Sr2CaRuO6 [#87], -1.6% (001) biaxial strain by HSE06 hybrid DFT (remark: doubtful) -> calculated E_gap 0.68 eV
TaNbSe5 [#129] by DFT (PBEsol) -> calculated E_gap 0.00 eV